Calculated properties

crystal; space group; case; functional; calculated bandgap [eV]
(010) Cd3 S3 Se1 Zn1 surface; Cm; 4.1 Å film; HLE16; 3.51
half-Heusler TaCoSn; F-43m; -; r2SCAN; 1.20
(110) Lu1 S3 Y1 surface; Cmcm; 14.3 Å film; PBEsol; 0.62
orthogersdorffite (nickel sulfarsenide); -; -; r2SCAN+rVV10; 0.00
(10-10) Co1 Ge2 In3 Sc3 surface; P-62m; 12.1 Å film; r2SCAN; 0.00
(110) Ge1 La4 Mg3 surface; P4/mmm; 11.1 Å film; HSE12s; 0.00
Ti2S3Te; Pm; -; optB88-vdW; 0.00
(010) Pb3 Se1 Te2 surface; C2/c; 6.7 Å film; HSE06; 0.21
(001) Co5 Mn6 Ni1 surface; Immm; 6.0 Å film; HSE06; 0.00
Bi1 Pd4 Pt1; -; (010) thin film, about 8 Å thick (on the ordered crystal's own axes); rMS-RPBEl; 0.00
Ga1 In7 S3 Se5; Pm; two-dimensional (2D) nanosheet, 2 layers; r2SCAN+rVV10; 1.56
Al4 In1 N8 Ti3; P3m1; -; mBEEF; 0.00